DFT results

the reaction TiBr4* + H* → TiBr3* + HBr* on Al-terminated γ-TiAl(110) precovered with 8.8 H per nm² (1.37 nm² cell) was studied in optB88-vdW//rev-vdW-DF2 (remark: the same calculation in rev-vdW-DF2 missed its lab check on clean surfaces' barriers; the layer rearranges into a higher form than its reference, and a lower one may exist; the path's real top is probably higher; only an estimate, as no saddle converged), where its activation energy relative to the separately adsorbed reactants equals 2.55 eV.
acac_ad + HCOOH_ad → Hacac_ad + HCOO_ad on the (100) surface of Rh (Hacac: acetylacetone (enol), acac: acetylacetonate) was studied in r²SCAN+rVV10//rev-vdW-DF2 (remark: the same calculation in rev-vdW-DF2 missed its lab check; a lower minimum lies just before the saddle; the top lies below the separated reactants or products), where its activation energy relative to the separately adsorbed reactants equals -0.15 eV.
the reaction of adsorbed TiF4 with adsorbed SiI3 to adsorbed TiF3 and adsorbed SiFI3 on Si/Ti-terminated C54-TiSi2(131) (axes a < b < c) was studied in r²SCAN+rVV10//rev-vdW-DF2 (remark: the same calculation in rev-vdW-DF2 missed its lab check; only an estimate, as no saddle converged), where its activation energy relative to the separately adsorbed reactants equals 1.61 eV.
Within RPBE//rev-vdW-DF2, the reaction HfCp2Cl2* + SiCl3* → HfCp2Cl* + SiCl4* on Si-terminated HfSi(210) (axes b < c < a) (remark: only an estimate, as no saddle converged; further bonds break past the saddle; the top lies below the separated reactants or products) is found to have an activation energy relative to the separately adsorbed reactants of 1.63 eV.
the reaction Zr(N(CH3)2)3(Cp)* + H* → Zr(N(CH3)2)3* + CpH* on Si-terminated ZrSi2(021) (axes c < a < b) was studied in r²SCAN+rVV10//rev-vdW-DF2 (remark: the same calculation in rev-vdW-DF2 missed its lab check; a much lower path may exist; only an estimate, as no saddle converged), where its activation energy relative to the separately adsorbed reactants equals 2.07 eV.
Within RPBE//rev-vdW-DF2, the reaction SiCl* + H* → HCl* + Si* on Co(0001) (remark: the path's real top is probably higher; only an estimate, as no saddle converged) is found to have an activation energy relative to the separately adsorbed reactants of 2.13 eV.
Within rev-vdW-DF2, the surface step NiCl2* + Al* ⟶ AlCl* + NiCl* on Ni2Al3(10-11) terminated by Al (remark: this method missed its lab check; the saddle is only one stage's, and another may be higher; DFT didn't follow the whole path) is found to have an activation energy relative to the separately adsorbed reactants of 0.78 eV.
the reaction RuH2* + H* → RuH* + H2* on Al/Ru-terminated RuAl(110) was studied in optB88-vdW//rev-vdW-DF2 (remark: the same calculation in rev-vdW-DF2 missed its lab check; probably too high; only an estimate, as no saddle converged), where its activation energy relative to the separately adsorbed reactants equals 1.38 eV.
adsorbed TiCl4 reacting with adsorbed Al to give adsorbed TiCl3 plus adsorbed AlCl on the Al-terminated (110) surface of Al3Ti precovered with 17.1 Al per nm² (1.4 nm² cell) was studied in rev-vdW-DF2 (remark: this method missed its lab check on clean surfaces' barriers; includes a transfer of charge that depends on the cell, and is probably overstated; the surface itself rearranges; the layer rearranges into a higher form than its reference, and a lower one may exist; the path may rise further; only an estimate, as no saddle converged), where its activation energy relative to the separately adsorbed reactants equals 0.24 eV.
the reaction AlI* + H* → Al* + HI* on Al/Cu-terminated θ-CuAl2(101) was studied in RPBE//rev-vdW-DF2 (remark: only an estimate, as no saddle converged), where its activation energy relative to the separately adsorbed reactants equals 1.91 eV.
Al(C2H5)3Cl_ads + Cu_ads → Al(C2H5)2Cl_ads + Cu(C2H5)_ads on the η2-CuAl(001) surface (axes b < c < a) terminated by both Al and Cu was studied in optB88-vdW//rev-vdW-DF2 (remark: the same calculation in rev-vdW-DF2 missed its lab check; the saddle is only one stage's, and another may be higher; DFT didn't follow the whole path), where its activation energy relative to the separately adsorbed reactants equals 0.67 eV.
the reaction H2* + F* → HF* + H* on Ru(0001) precovered with 11.8 F per nm² (1.02 nm² cell) was studied in optB88-vdW//rev-vdW-DF2 (remark: the same calculation in rev-vdW-DF2 missed its lab check on clean surfaces' barriers), where its activation energy relative to the separately adsorbed reactants equals 0.73 eV.
Within RPBE//rev-vdW-DF2, the reaction NiCp(NO)* + H* → Ni(NO)* + CpH* on Ni-terminated δ-Ni2Si(100) (axes b < a < c) precovered with 7.6 H per nm² (1.05 nm² cell) (remark: the layer rearranges into a higher form than its reference, and a lower one may exist; the surface itself rearranges; the barrier may be too low, as DFT didn't follow the whole path; DFT didn't follow the whole path) is found to have an activation energy relative to the separately adsorbed reactants of 1.02 eV.
Mo(acac)2(ad) + H(ad) → Mo(acac)(ad) + acacH(ad) on the (111) face of molybdenum (Hacac: acetylacetone (enol), acac: acetylacetonate) was studied in rev-vdW-DF2 (remark: this method missed its lab check; a much lower path may exist; only an estimate, as no saddle converged), where its activation energy relative to the separately adsorbed reactants equals 4.13 eV.
the reaction ZrCl2* + H* → ZrCl* + HCl* on Al-terminated D023-ZrAl3(110) was studied in optB88-vdW//rev-vdW-DF2 (remark: the same calculation in rev-vdW-DF2 missed its lab check; a lower minimum lies just before the saddle), where its activation energy relative to the separately adsorbed reactants equals 1.99 eV.
the elementary step Pt(CH2CHCH2)2* + H* → Pt(CH2CHCH2)* + CH3CHCH2* on Pt(111) was studied in rev-vdW-DF2 (remark: this method missed its lab check; the saddle is only one stage's, and another may be higher; DFT didn't follow the whole path), where its activation energy relative to the separately adsorbed reactants equals 1.02 eV.
the reaction TiCpCl3* + H* → TiCpCl2* + HCl* on Si/Ti-terminated Ti5Si3(0001) was studied in r²SCAN+rVV10//rev-vdW-DF2 (remark: the same calculation in rev-vdW-DF2 missed its lab check; run without spin, with rev-vdW-DF2's change with spin added; the program warned about an electronic state; the path's real top is probably higher; only an estimate, as no saddle converged), where its activation energy relative to the separately adsorbed reactants equals 1.79 eV.
the Langmuir–Hinshelwood step MoCl4* + H* → MoCl3* + HCl* on H-precovered (14.8 H per nm²), Si-terminated Mo3Si(110) (1.35 nm² cell) was studied in r²SCAN+rVV10//rev-vdW-DF2 (remark: the same calculation in rev-vdW-DF2 missed its lab check on clean surfaces' barriers; an adsorbed state may be short-lived; the layer rearranges into a higher form than its reference, and a lower one may exist; the barrier may be too low, as DFT didn't follow the whole path; only an estimate, as no saddle converged), where its activation energy relative to the separately adsorbed reactants equals 2.97 eV.
the reaction Ta((CH3)3CN)(N(CH3)2)2N* + H* → Ta((CH3)3CN)(N(CH3)2)N* + HN(CH3)2* on N-terminated ε-TaN(10-11) was studied in RPBE//rev-vdW-DF2, where its activation energy relative to the separately adsorbed reactants equals 2.23 eV.
Within optB88-vdW//rev-vdW-DF2, the reaction Ni(acac)2* + H* → Ni(acac)* + Hacac* on Ni/Si-terminated NiSi(111) precovered with 2.6 H per nm² (1.54 nm² cell, Hacac: acetylacetone (enol), acac: acetylacetonate) (remark: the same calculation in rev-vdW-DF2 missed its lab check on clean surfaces' barriers; the layer rearranges into a higher form than its reference, and a lower one may exist; the barrier may be far too high, as the path may not begin at the reactant's lowest pose; only an estimate, as no saddle converged) is found to have an activation energy relative to the separately adsorbed reactants of 1.60 eV.
Within RPBE//rev-vdW-DF2, the reaction CoCl2* + H* → CoCl* + HCl* on Si-terminated CoSi2(111) precovered with 10.8 H per nm² (1.12 nm² cell) (remark: the layer rearranges into a higher form than its reference, and a lower one may exist; the barrier may be too low, as DFT didn't follow the whole path) is found to have an activation energy relative to the separately adsorbed reactants of 1.27 eV and a reverse barrier referenced to the products adsorbed separately of 0.58 eV.
Within optB88-vdW//rev-vdW-DF2, the reaction Ir(hfac)(CO)2* + O* → Ir(CF3C(O)CC(CF3)O)(CO)2* + OH* on Ir(100) (hfac: hexafluoroacetylacetonate) (remark: the same calculation in rev-vdW-DF2 missed its lab check) is found to have an activation energy relative to the separately adsorbed reactants of 1.15 eV.
*Hf(NH2)F4 + *H → *Hf(NH2)F3 + *HF on the mixed Hf/N-terminated HfN(100) surface was studied in RPBE//rev-vdW-DF2 (remark: a much lower path may exist; the path's real top is probably higher; probably too high; only an estimate, as no saddle converged; a reactant or product has no intact minimum), where its activation energy relative to the separately adsorbed reactants equals 4.25 eV.
the reaction H2* + Cl* → HCl* + H* on Si-terminated TaSi2(10-12) precovered with 9.2 Cl per nm² (1.53 nm² cell) was studied in r²SCAN+rVV10//rev-vdW-DF2 (remark: the same calculation in rev-vdW-DF2 missed its lab check on clean surfaces' barriers; the surface itself rearranges; the layer rearranges into a lower form than its reference; the layer rearranges into a higher form than its reference, and a lower one may exist; an adsorbed state may be short-lived; the layer has a lower arrangement that the search missed; may include a further rebuilding of the surface; the layer is metastable), where its activation energy relative to the separately adsorbed reactants equals 1.18 eV.
Within rev-vdW-DF2, *MoBr4 + *H → *MoBr3 + *HBr on MoSi2(10-11) (hexagonal, Si-terminated) (remark: this method missed its lab check; the surface itself rearranges; only an estimate, as no saddle converged; further bonds break past the saddle) is found to have an activation energy relative to the separately adsorbed reactants of 1.67 eV.